Computed values

monoclinic GeOSe (No. 14) by r2SCAN+rVV10 and r2SCAN -> polaron-renormalized hole effective mass 5.3 m0